DFT results

At the PBEsol level, the (110) surface of orthorhombic ScTaGe4 (F222) (4.4 Å film) shows a mean NN distance of 2.668 Å, a film thickness (nucleus to nucleus) of 2.898 Å and a separation of the closest pair of atoms of 2.494 Å.

According to PBEsol, the (10-10) surface of hexagonal tantalum monocarbide (P63mc) (8.8 Å film) has a mean NN distance of 2.033 Å, a film thickness (nucleus to nucleus) of 7.821 Å and a separation of the closest pair of atoms of 1.997 Å.

At the PBE level, the (11-20) surface of trigonal Ga2AlSb3 (P3m1) (8.8 Å film) shows a mean NN distance of 2.681 Å, a film thickness (nucleus to nucleus) of 7.221 Å and a separation of the closest pair of atoms of 2.667 Å.

At the PBE+D3(BJ) level, an isolated sheet of monoclinic Bi3SbSeTe5 (Pm) (2 layers) shows a mean NN distance of 3.009 Å, a thickness d from the bottommost to the topmost atom of 17.68 Å and an average layer spacing d_avg of 10.07 Å.

At the PBE+D3(BJ) level, a sheet of In6Se5S (Cm) (2 layers) shows a mean NN distance of 2.624 Å, a thickness d from the bottommost to the topmost atom of 13.71 Å and an average layer spacing d_avg of 8.294 Å.

According to PBE+D3(BJ), an isolated sheet of trigonal zirconium ditelluride (P-3m1) (1 layer) has a mean NN distance of 2.898 Å, a thickness d from the bottommost to the topmost atom of 3.671 Å and a lattice parameter along the a axis of 3.884 Å.

At the PBEsol level, the (100) surface of orthorhombic manganese arsenide (Pnma) (5.4 Å film) shows a mean NN distance of 2.421 Å, a film thickness (nucleus to nucleus) of 5.101 Å and a separation of the closest pair of atoms of 2.413 Å.

At the PBE level, the (001) surface of rock salt hafnium monocarbide (20.9 Å film) shows a mean NN distance of 2.291 Å, a film thickness (nucleus to nucleus) of 18.62 Å and a separation of the closest pair of atoms of 2.222 Å.